Simulation summary

| compound | symmetry | case | functional | remark | result |
|---|---|---|---|---|---|
| W3NbSe8 | P-6m2, hexagonal | v(W)⁰ center (site 2 of 2), 36-atom supercell | r²SCAN+rVV10 | - | DOS near EF (about ±0.4 eV) 0.445 states/eV per atom |
| Pt2Si3 | P63/mmc | Fe substituting for Pt, 1 in 12 | GGA-PBE | - | DOS near EF (about ±0.4 eV) 0.305 states/eV per atom |
| Sr5Si2Se | P4/mmm | neutral Si vacancy, 32-atom cell | GGA-PBEsol | - | DOS near EF (about ±0.4 eV) 0.564 states/eV per atom |
| CrTiB4 | P6/mmm, hexagonal | Hf(Ti) center, substituted fraction x = 1/4 | SCAN | - | DOS near EF (about ±0.4 eV) 0.302 states/eV per atom; spin polarization around the Fermi energy 59.29 %; total magnetic moment per cell 8.27 Bohr magnetons; highest spin moment of any atom 2.331 Bohr magnetons |
| PtSeTe | P3m1, trigonal | Br(Se) center, substituted fraction x = 1/9 | r²SCAN+rVV10 | - | DOS near EF (about ±0.4 eV) 0.324 states/eV per atom |
| In3NPAs | P3m1, trigonal | - | LDA | - | DOS near EF (about ±0.4 eV) 0.115 states/eV per atom |
| HfTiS2Se2 | P-3m1 | - | LDA | - | DOS near EF (about ±0.4 eV) 0.261 states/eV per atom |
| D023 TlPd3 | - | Tl(Pd)⁰ center (site 3 of 3), 32-atom supercell | GGA-PBEsol | - | DOS near EF (about ±0.4 eV) 0.386 states/eV per atom |
| Si2CGe | P3m1, trigonal | - | PBE+D3(BJ) | - | DOS near EF (about ±0.4 eV) 0.225 states/eV per atom |
| Fe2SrAs2 | I4/mmm, tetragonal | - | GGA-PBE | doubtful | DOS near EF (about ±0.4 eV) 0.748 states/eV per atom |
| Ni2CoFe2 | I4mm, tetragonal | - | GGA-PBEsol | doubtful | DOS near EF (about ±0.4 eV) 1.135 states/eV per atom; spin polarization around the Fermi energy -36.24 % |
| Heusler Pd2LiGe | - | - | r²SCAN | - | DOS near EF (about ±0.4 eV) 0.440 states/eV per atom |